{"formula": "rhombohedral zinc indium gallium oxide (ZnInGaO4)", "sg": "R3m, rhombohedral", "case": "silicon substitutional on gallium (Si_Ga), ordered structure, charge state +1, phonon-carrier scattering neglected, directionally averaged", "xc": "r2SCAN + T-matrix and Boltzmann transport", "remark": "this method missed its lab check on dopants that give free carriers; the defect's scattering is probably a little low; the real, disordered material conducts heat much less well", "lattice thermal conductivity at 300 K (1e17 defects/cm³) [W/(m K)]": 24.8, "lattice thermal conductivity at 300 K (1e18 defects/cm³) [W/(m K)]": 24.7, "lattice thermal conductivity at 300 K (1e19 defects/cm³) [W/(m K)]": 24.6, "lattice thermal conductivity at 300 K (1e20 defects/cm³) [W/(m K)]": 23.4, "lattice thermal conductivity at 300 K (1e21 defects/cm³) [W/(m K)]": 18.0}
{"formula": "beta-Si3N4", "sg": "P63/m", "case": "interstitial H, charge +1, no free-carrier scattering, 1e20 defects/cm³, averaged over directions", "xc": "r2SCAN + T-matrix and Boltzmann transport", "remark": "this method missed its lab check on dopants that give free carriers; the defect's scattering is probably a little low; this method makes the pure crystal's conductivity far too high", "lattice thermal conductivity at 300 K (free paths limited by boundaries to 20 nm) [W/(m K)]": 23.1, "lattice thermal conductivity at 300 K (free paths limited by boundaries to 100 nm) [W/(m K)]": 57.7, "lattice thermal conductivity at 300 K (free paths limited by boundaries to 1000 nm) [W/(m K)]": 121}
{"formula": "4H-SiC", "case": "scandium substitutional on carbon (Sc_C), polytype 4H, h site, charge q = +1, relaxed off-site into a configuration resembling Sc_i–V_C, free-carrier scattering omitted, defect density 1e20/cm³, directional average", "xc": "PBEsol (partly with r2SCAN force constants) + T-matrix and Boltzmann transport", "remark": "the same calculation in r2SCAN missed its lab check on dopants that give free carriers; the defect's scattering is probably a little low; from a small supercell, whose images affect the defect strongly", "lattice thermal conductivity at 300 K (with only the defect's force-constant change) [W/(m K)]": 184}
{"formula": "wurtzite ZnO", "case": "lithium substitutional on zinc (Li_Zn), charge state -1, free-carrier scattering neglected, defect concentration 1 × 10²⁰ cm⁻³, directionally averaged", "xc": "HSE06 (partly with r2SCAN force constants) + T-matrix and Boltzmann transport", "remark": "the same calculation in r2SCAN missed its lab check on dopants that give free carriers; the defect's scattering is probably a little low", "lattice thermal conductivity at 300 K (free paths limited by boundaries to 20 nm) [W/(m K)]": 9.59, "lattice thermal conductivity at 300 K (free paths limited by boundaries to 100 nm) [W/(m K)]": 18.5, "lattice thermal conductivity at 300 K (free paths limited by boundaries to 1000 nm) [W/(m K)]": 31.6}
{"formula": "diamond-cubic Ge", "sg": "Fd-3m", "case": "Li on Ge's site, charge -3, Li relaxed off the site, like an interstitial beside a vacancy, no free-carrier scattering", "xc": "r2SCAN + T-matrix and Boltzmann transport", "remark": "this method missed its lab check on dopants that give free carriers; rough, as it's largely extrapolated to long waves; rough, as its electronic state depends on the k-points; rough, as an atom is too loosely held to be harmonic; sensitive to a small gap between the defect's levels", "lattice thermal conductivity at 300 K (1e21 defects/cm³) [W/(m K)]": 6.77}
{"formula": "beta-Ga2O3", "sg": "C2/m, monoclinic", "case": "phosphorus substitutional on gallium (P_Ga), +2 charge state, tetrahedrally coordinated Ga site, defect density 1×10^20 cm^-3, without phonon-carrier scattering, cell with b < c < a", "xc": "PBEsol (partly with r2SCAN force constants) + T-matrix and Boltzmann transport", "remark": "the same calculation in r2SCAN missed its lab check on dopants that give free carriers; the defect's scattering is probably a little low", "lattice thermal conductivity at 300 K (along a) [W/(m K)]": 11.1, "lattice thermal conductivity at 300 K (along b) [W/(m K)]": 17.5, "lattice thermal conductivity at 300 K (perpendicular to a and b) [W/(m K)]": 14.5}
{"formula": "zinc-blende AlAs", "sg": "F-43m", "case": "La on Al's site, neutral, 1e20 defects/cm³", "xc": "HSE06 (partly with r2SCAN force constants) + T-matrix and Boltzmann transport", "remark": "the same calculation in r2SCAN missed its lab check; from a small supercell, whose images affect the defect strongly", "lattice thermal conductivity at 300 K (with only the defect's mass change) [W/(m K)]": 37.8, "lattice thermal conductivity at 300 K (with only the defect's force-constant change) [W/(m K)]": 28.0}
{"formula": "rutile SnO2", "sg": "P42/mnm", "case": "interstitial H, charge +1, no free-carrier scattering, 1e20 defects/cm³", "xc": "r2SCAN + T-matrix and Boltzmann transport", "remark": "this method missed its lab check on dopants that give free carriers; the defect's scattering is probably a little low", "lattice thermal conductivity at 300 K (perpendicular to c) [W/(m K)]": 36.3, "lattice thermal conductivity at 300 K (along c) [W/(m K)]": 52.9}
{"formula": "cubic BAs", "sg": "F-43m", "case": "interstitial Ta, charge +1, no free-carrier scattering, 1e20 defects/cm³", "xc": "HSE06 (partly with r2SCAN force constants) + T-matrix and Boltzmann transport", "remark": "the same calculation in r2SCAN missed its lab check on dopants that give free carriers; from a small supercell, whose images affect the defect strongly", "lattice thermal conductivity at 300 K (free paths limited by boundaries to 20 nm) [W/(m K)]": 13.3, "lattice thermal conductivity at 300 K (free paths limited by boundaries to 100 nm) [W/(m K)]": 23.5, "lattice thermal conductivity at 300 K (free paths limited by boundaries to 1000 nm) [W/(m K)]": 32.5}
{"formula": "cubic AlP", "case": "arsenic substitutional on aluminum (As_Al), neutral charge state, defect density 1×10²⁰ cm⁻³", "xc": "PBEsol (partly with r2SCAN force constants) + T-matrix and Boltzmann transport", "remark": "the same calculation in r2SCAN missed its lab check; from a small supercell, whose images affect the defect strongly", "lattice thermal conductivity at 300 K (with only the defect's mass change) [W/(m K)]": 51.1, "lattice thermal conductivity at 300 K (with only the defect's force-constant change) [W/(m K)]": 39.1}
{"formula": "C", "sg": "Fd-3m", "case": "Sn on C's site, neutral, 1e20 defects/cm³", "xc": "PBEsol (partly with r2SCAN force constants) + T-matrix and Boltzmann transport", "remark": "the same calculation in r2SCAN missed its lab check; from a small supercell, whose images affect the defect strongly", "lattice thermal conductivity at 300 K (free paths limited by boundaries to 20 nm) [W/(m K)]": 63.2, "lattice thermal conductivity at 300 K (free paths limited by boundaries to 100 nm) [W/(m K)]": 166, "lattice thermal conductivity at 300 K (free paths limited by boundaries to 1000 nm) [W/(m K)]": 296}
{"formula": "corundum (Al2O3)", "case": "iron interstitial defect (Fe_i), charge state +2, free-carrier scattering neglected, defect concentration 1 × 10²⁰ cm⁻³, directionally averaged", "xc": "PBEsol (partly with r2SCAN force constants) + T-matrix and Boltzmann transport", "remark": "the same calculation in r2SCAN missed its lab check on dopants that give free carriers; the defect's scattering is probably a little low", "lattice thermal conductivity at 300 K (with only the defect's force-constant change, as if it had no mass) [W/(m K)]": 30.3}